{"compound": "hydroxylated m-HfO2(-111), OH_t = 2.3 nm⁻² and OH_br = 2.3 nm⁻² (t = terminal, br = bridging)", "system": "reaction O-H* + NiCp2 → O-Ni(C5H5)* + CpH (first ligand exchange), 1.31 nm² surface cell", "method": "r2SCAN+rVV10", "remark": "not checked against measurements; a structure isn't fully relaxed", "overall reaction energy, from separated reactants to separated products [eV]": 0.09, "energy of desorption of the gaseous product [eV]": 0.55}
{"compound": "CH3NC(CH3)NCH2* dissociation to CH3NC(CH3)N* and CH2* on the mixed Ni/Si termination of NiSi(010) (b < a < c setting)", "method": "r2SCAN+rVV10//rev-vdW-DF2", "remark": "not checked against measurements", "reaction energy E_rxn, non-interacting separate adsorbates [eV]": -0.21}